{"compound": "isolated system of one neutral scandium atom and one neutral copper atom", "system": "most stable electronic state found within the spin-unrestricted approach", "method": "scalar-relativistic r2SCAN", "total spin squared ⟨S²⟩ at an interatomic distance of 1.8 Å": 2.01, "total spin squared ⟨S²⟩ at an interatomic distance of 2 Å": 2.01, "total spin squared ⟨S²⟩ at an interatomic distance of 2.2 Å": 2.01}
{"compound": "an isolated pair of neutral Fe and Zr atoms", "system": "lowest electronic state found, spin-unrestricted", "method": "scalar-relativistic r2SCAN", "total spin squared ⟨S²⟩ at an interatomic distance of 0.25 Å": 0.00, "total spin squared ⟨S²⟩ at an interatomic distance of 0.3 Å": 2.01, "total spin squared ⟨S²⟩ at an interatomic distance of 0.35 Å": 2.02, "total spin squared ⟨S²⟩ at an interatomic distance of 0.4 Å": 2.01, "total spin squared ⟨S²⟩ at an interatomic distance of 0.45 Å": 2.01, "total spin squared ⟨S²⟩ at an interatomic distance of 0.5 Å": 2.18}
{"compound": "an isolated pair of neutral V atoms", "system": "lowest electronic state found, spin-unrestricted", "method": "scalar-relativistic r2SCAN", "total spin squared ⟨S²⟩ at an interatomic distance of 0.2 Å": 0.41, "total spin squared ⟨S²⟩ at an interatomic distance of 0.25 Å": 2.01, "total spin squared ⟨S²⟩ at an interatomic distance of 0.3 Å": 2.01, "total spin squared ⟨S²⟩ at an interatomic distance of 0.35 Å": 2.00, "total spin squared ⟨S²⟩ at an interatomic distance of 0.4 Å": 2.00, "total spin squared ⟨S²⟩ at an interatomic distance of 0.45 Å": 2.02}
{"compound": "isolated system of one neutral arsenic atom and one neutral zirconium atom", "system": "most stable electronic state found within the spin-unrestricted approach", "method": "scalar-relativistic r2SCAN", "total spin squared ⟨S²⟩ at an interatomic distance of 1.3 Å": 3.76, "total spin squared ⟨S²⟩ at an interatomic distance of 1.4 Å": 3.76, "total spin squared ⟨S²⟩ at an interatomic distance of 1.5 Å": 3.76, "total spin squared ⟨S²⟩ at an interatomic distance of 1.6 Å": 3.76, "total spin squared ⟨S²⟩ at an interatomic distance of 1.8 Å": 0.77, "total spin squared ⟨S²⟩ at an interatomic distance of 2 Å": 0.76}
{"compound": "an isolated pair of neutral Sc and Zn atoms", "system": "lowest electronic state found, spin-unrestricted", "method": "scalar-relativistic r2SCAN", "total spin squared ⟨S²⟩ at an interatomic distance of 1.8 Å": 3.76, "total spin squared ⟨S²⟩ at an interatomic distance of 2 Å": 3.76, "total spin squared ⟨S²⟩ at an interatomic distance of 2.2 Å": 3.76, "total spin squared ⟨S²⟩ at an interatomic distance of 2.4 Å": 3.76, "total spin squared ⟨S²⟩ at an interatomic distance of 2.6 Å": 3.76}
{"compound": "isolated system of one neutral indium atom and one neutral antimony atom", "system": "most stable electronic state found within the spin-unrestricted approach", "method": "scalar-relativistic r2SCAN", "total spin squared ⟨S²⟩ at an interatomic distance of 0.35 Å": 0.00, "total spin squared ⟨S²⟩ at an interatomic distance of 0.4 Å": 0.00, "total spin squared ⟨S²⟩ at an interatomic distance of 0.45 Å": 0.00, "total spin squared ⟨S²⟩ at an interatomic distance of 0.5 Å": 2.01, "total spin squared ⟨S²⟩ at an interatomic distance of 0.6 Å": 2.00, "total spin squared ⟨S²⟩ at an interatomic distance of 0.7 Å": 2.01}
{"compound": "isolated system of one neutral nitrogen atom and one neutral bromine atom", "system": "most stable electronic state found within the spin-unrestricted approach", "method": "scalar-relativistic r2SCAN", "total spin squared ⟨S²⟩ at an interatomic distance of 0.4 Å": 6.00, "total spin squared ⟨S²⟩ at an interatomic distance of 0.45 Å": 2.00, "total spin squared ⟨S²⟩ at an interatomic distance of 0.5 Å": 0.00, "total spin squared ⟨S²⟩ at an interatomic distance of 0.6 Å": 2.00, "total spin squared ⟨S²⟩ at an interatomic distance of 0.7 Å": 2.01, "total spin squared ⟨S²⟩ at an interatomic distance of 0.8 Å": 2.01}
{"compound": "isolated system of one neutral sodium atom and one neutral vanadium atom", "system": "most stable electronic state found within the spin-unrestricted approach", "method": "scalar-relativistic r2SCAN", "total spin squared ⟨S²⟩ at an interatomic distance of 1.6 Å": 6.18, "total spin squared ⟨S²⟩ at an interatomic distance of 1.8 Å": 6.18, "total spin squared ⟨S²⟩ at an interatomic distance of 2 Å": 6.13, "total spin squared ⟨S²⟩ at an interatomic distance of 2.2 Å": 6.14, "total spin squared ⟨S²⟩ at an interatomic distance of 2.4 Å": 6.17, "total spin squared ⟨S²⟩ at an interatomic distance of 2.6 Å": 6.21}
{"compound": "isolated system of one neutral rhodium atom and one neutral iodine atom", "system": "most stable electronic state found within the spin-unrestricted approach", "method": "scalar-relativistic r2SCAN", "total spin squared ⟨S²⟩ at an interatomic distance of 0.35 Å": 2.01, "total spin squared ⟨S²⟩ at an interatomic distance of 0.4 Å": 2.01, "total spin squared ⟨S²⟩ at an interatomic distance of 0.45 Å": 2.01, "total spin squared ⟨S²⟩ at an interatomic distance of 0.5 Å": 1.00, "total spin squared ⟨S²⟩ at an interatomic distance of 0.6 Å": 0.00, "total spin squared ⟨S²⟩ at an interatomic distance of 0.7 Å": 0.00}
{"compound": "isolated system of one neutral potassium atom and one neutral barium atom", "system": "most stable electronic state found within the spin-unrestricted approach", "method": "scalar-relativistic r2SCAN", "total spin squared ⟨S²⟩ at an interatomic distance of 1.2 Å": 3.79, "total spin squared ⟨S²⟩ at an interatomic distance of 1.3 Å": 3.76, "total spin squared ⟨S²⟩ at an interatomic distance of 1.4 Å": 3.76, "total spin squared ⟨S²⟩ at an interatomic distance of 1.5 Å": 0.76, "total spin squared ⟨S²⟩ at an interatomic distance of 1.6 Å": 0.76, "total spin squared ⟨S²⟩ at an interatomic distance of 1.8 Å": 0.76}
{"compound": "isolated system of one neutral zinc atom and one neutral barium atom", "system": "most stable electronic state found within the spin-unrestricted approach", "method": "scalar-relativistic r2SCAN", "total spin squared ⟨S²⟩ at an interatomic distance of 2.2 Å": 2.02, "total spin squared ⟨S²⟩ at an interatomic distance of 2.4 Å": 2.03, "total spin squared ⟨S²⟩ at an interatomic distance of 2.6 Å": 2.01, "total spin squared ⟨S²⟩ at an interatomic distance of 2.8 Å": 2.01, "total spin squared ⟨S²⟩ at an interatomic distance of 3 Å": 2.01, "total spin squared ⟨S²⟩ at an interatomic distance of 3.25 Å": 2.01}
{"compound": "an isolated pair of neutral Li and Sr atoms", "system": "lowest electronic state found, spin-unrestricted", "method": "scalar-relativistic r2SCAN", "total spin squared ⟨S²⟩ at an interatomic distance of 2.4 Å": 0.99, "total spin squared ⟨S²⟩ at an interatomic distance of 2.6 Å": 1.00, "total spin squared ⟨S²⟩ at an interatomic distance of 2.8 Å": 0.78, "total spin squared ⟨S²⟩ at an interatomic distance of 3 Å": 0.78}
{"compound": "an isolated pair of neutral Ca and Xe atoms", "system": "lowest electronic state found, spin-unrestricted", "method": "scalar-relativistic r2SCAN", "total spin squared ⟨S²⟩ at an interatomic distance of 0.25 Å": 2.01, "total spin squared ⟨S²⟩ at an interatomic distance of 0.3 Å": 2.78, "total spin squared ⟨S²⟩ at an interatomic distance of 0.35 Å": 2.01, "total spin squared ⟨S²⟩ at an interatomic distance of 0.4 Å": 2.01, "total spin squared ⟨S²⟩ at an interatomic distance of 0.45 Å": 0.00, "total spin squared ⟨S²⟩ at an interatomic distance of 0.5 Å": 0.00}
{"compound": "isolated system of one neutral vanadium atom and one neutral zirconium atom", "system": "most stable electronic state found within the spin-unrestricted approach", "method": "scalar-relativistic r2SCAN", "total spin squared ⟨S²⟩ at an interatomic distance of 2 Å": 4.05}
{"compound": "isolated system of one neutral nickel atom and one neutral zirconium atom", "system": "most stable electronic state found within the spin-unrestricted approach", "method": "scalar-relativistic r2SCAN", "total spin squared ⟨S²⟩ at an interatomic distance of 0.6 Å": 6.01, "total spin squared ⟨S²⟩ at an interatomic distance of 0.7 Å": 2.05, "total spin squared ⟨S²⟩ at an interatomic distance of 0.8 Å": 2.06, "total spin squared ⟨S²⟩ at an interatomic distance of 0.9 Å": 2.11, "total spin squared ⟨S²⟩ at an interatomic distance of 1 Å": 2.20, "total spin squared ⟨S²⟩ at an interatomic distance of 1.1 Å": 2.29}
{"compound": "an isolated pair of neutral Fe and Sb atoms", "system": "lowest electronic state found, spin-unrestricted", "method": "scalar-relativistic r2SCAN", "total spin squared ⟨S²⟩ at an interatomic distance of 0.3 Å": 0.75, "total spin squared ⟨S²⟩ at an interatomic distance of 0.35 Å": 3.77, "total spin squared ⟨S²⟩ at an interatomic distance of 0.4 Å": 0.83, "total spin squared ⟨S²⟩ at an interatomic distance of 0.45 Å": 3.76, "total spin squared ⟨S²⟩ at an interatomic distance of 0.5 Å": 3.76, "total spin squared ⟨S²⟩ at an interatomic distance of 0.6 Å": 3.76}
{"compound": "isolated system of one neutral iron atom and one neutral strontium atom", "system": "most stable electronic state found within the spin-unrestricted approach", "method": "scalar-relativistic r2SCAN", "total spin squared ⟨S²⟩ at an interatomic distance of 0.6 Å": 0.23, "total spin squared ⟨S²⟩ at an interatomic distance of 0.7 Å": 0.74, "total spin squared ⟨S²⟩ at an interatomic distance of 0.8 Å": 0.00, "total spin squared ⟨S²⟩ at an interatomic distance of 0.9 Å": 0.00, "total spin squared ⟨S²⟩ at an interatomic distance of 1 Å": 0.00, "total spin squared ⟨S²⟩ at an interatomic distance of 1.1 Å": 0.00}
{"compound": "isolated system of one neutral argon atom and one neutral nickel atom", "system": "most stable electronic state found within the spin-unrestricted approach", "method": "scalar-relativistic r2SCAN", "total spin squared ⟨S²⟩ at an interatomic distance of 1.1 Å": 0.00, "total spin squared ⟨S²⟩ at an interatomic distance of 1.2 Å": 0.00, "total spin squared ⟨S²⟩ at an interatomic distance of 1.3 Å": 0.00, "total spin squared ⟨S²⟩ at an interatomic distance of 1.4 Å": 0.00, "total spin squared ⟨S²⟩ at an interatomic distance of 1.5 Å": 0.00, "total spin squared ⟨S²⟩ at an interatomic distance of 1.6 Å": 0.00}
{"compound": "isolated system of one neutral niobium atom and one neutral molybdenum atom", "system": "most stable electronic state found within the spin-unrestricted approach", "method": "scalar-relativistic r2SCAN", "total spin squared ⟨S²⟩ at an interatomic distance of 0.7 Å": 0.76, "total spin squared ⟨S²⟩ at an interatomic distance of 0.8 Å": 0.76, "total spin squared ⟨S²⟩ at an interatomic distance of 0.9 Å": 0.76, "total spin squared ⟨S²⟩ at an interatomic distance of 1 Å": 0.75, "total spin squared ⟨S²⟩ at an interatomic distance of 1.1 Å": 0.75, "total spin squared ⟨S²⟩ at an interatomic distance of 1.2 Å": 0.75}
{"compound": "isolated system of one neutral cobalt atom and one neutral zirconium atom", "system": "most stable electronic state found within the spin-unrestricted approach", "method": "scalar-relativistic r2SCAN", "total spin squared ⟨S²⟩ at an interatomic distance of 1.2 Å": 1.03, "total spin squared ⟨S²⟩ at an interatomic distance of 1.3 Å": 1.05, "total spin squared ⟨S²⟩ at an interatomic distance of 1.4 Å": 0.78, "total spin squared ⟨S²⟩ at an interatomic distance of 1.5 Å": 0.77, "total spin squared ⟨S²⟩ at an interatomic distance of 1.6 Å": 0.77, "total spin squared ⟨S²⟩ at an interatomic distance of 1.8 Å": 0.77}
{"compound": "isolated system of one neutral arsenic atom and one neutral silver atom", "system": "most stable electronic state found within the spin-unrestricted approach", "method": "scalar-relativistic r2SCAN", "remark": "the basis may hold a barely bound electron too tightly", "total spin squared ⟨S²⟩ at an interatomic distance of 0.35 Å": 1.00}
{"compound": "isolated system of one neutral selenium atom and one neutral mercury atom", "system": "most stable electronic state found within the spin-unrestricted approach", "method": "scalar-relativistic r2SCAN", "total spin squared ⟨S²⟩ at an interatomic distance of 2.4 Å": 2.01}
{"compound": "isolated system of one neutral hydrogen atom and one neutral chromium atom", "system": "most stable electronic state found within the spin-unrestricted approach", "method": "scalar-relativistic r2SCAN", "total spin squared ⟨S²⟩ at an interatomic distance of 0.25 Å": 8.75, "total spin squared ⟨S²⟩ at an interatomic distance of 0.3 Å": 8.75, "total spin squared ⟨S²⟩ at an interatomic distance of 0.35 Å": 8.75, "total spin squared ⟨S²⟩ at an interatomic distance of 0.4 Å": 8.75, "total spin squared ⟨S²⟩ at an interatomic distance of 0.45 Å": 8.75, "total spin squared ⟨S²⟩ at an interatomic distance of 0.5 Å": 8.75}
{"compound": "isolated system of one neutral cobalt atom and one neutral bismuth atom", "system": "most stable electronic state found within the spin-unrestricted approach", "method": "scalar-relativistic r2SCAN", "total spin squared ⟨S²⟩ at an interatomic distance of 0.8 Å": 2.01, "total spin squared ⟨S²⟩ at an interatomic distance of 0.9 Å": 2.01, "total spin squared ⟨S²⟩ at an interatomic distance of 1 Å": 2.01, "total spin squared ⟨S²⟩ at an interatomic distance of 1.1 Å": 2.04, "total spin squared ⟨S²⟩ at an interatomic distance of 1.2 Å": 2.07, "total spin squared ⟨S²⟩ at an interatomic distance of 1.3 Å": 2.10}